{"formula": "amorphous gallium-zinc oxide (5:1 Ga:Zn)", "case": "Ga atom (neighbours O at 1.84, 1.84 and 1.86 Å; H at 1.62 Å; nearest metal Ga at 3.05 Å; 1.62 Å from the defect) at an O vacancy with one H 2.2 Å away (charge -1; as H on metal; the missing O was bonded to 2 Ga and 1 Zn; the metals nearest to the vacant site are Ga at 1.6 Å, Ga at 1.7 Å, Zn at 2.4 Å, Ga at 3.0 Å and Ga at 3.1 Å)", "xc": "r²SCAN ΔSCF", "remark": "not checked against measurements; a learned potential made the glass; metals trap two of the electrons; without the cell's charged background, about 0.2 eV higher per unit of positive charge", "Ga 2p BE shift vs. mean Ga BE of the defect-free film [eV]": 0.40}
{"formula": "amorphous indium-gallium oxide (1:2 In:Ga)", "case": "Ga atom (neighbours O at 1.78, 1.82, 1.86 and 1.87 Å; nearest metal In at 3.04 Å), sample 8, generated by quenching, no defect introduced", "xc": "r²SCAN ΔSCF", "remark": "not checked against measurements; a learned potential made the glass", "Ga 2p BE shift vs. mean Ga BE of the defect-free film [eV]": -0.44}
{"formula": "amorphous Ga₂O₃", "case": "Ga atom (neighbours O at 1.81, 1.89, 1.89 and 1.89 Å; nearest metal Ga at 2.96 Å), sample 6, generated by quenching, no defect introduced", "xc": "HSE06 ΔSCF on r²SCAN geometries", "remark": "not checked against measurements; a learned potential made the glass", "Ga 2p BE shift vs. mean Ga BE of the defect-free film [eV]": -0.07}